{"formula": "PrInO3", "sg": "Pnma", "xc": "r2SCAN", "formation energy [eV per atom]": -2.73}